Computed values

Crystal & Space group & Theory & Result \\
\hline
Y3Pd2 & P4/mbm & DFT-r2SCAN & Fermi-level density of states 0.68 per eV per atom \\
TlAlI4 & P21/c & r2SCAN+rVV10 & hole effective mass at 27° from [101] 2.2 m₀; hole effective mass along [010] 3.6 m₀; hole effective mass at 10° from [10−1] 4.0 m₀ \\
Ba2Pt2Al & C2/c & DFT-r2SCAN & interband contribution to ε2 at 3 eV 7.0; interband contribution to ε2 at 5 eV 5.9 \\
Li4Au2CdAl & P-4m2 & DFT-r2SCAN & heat of formation -0.48 eV atom⁻¹ \\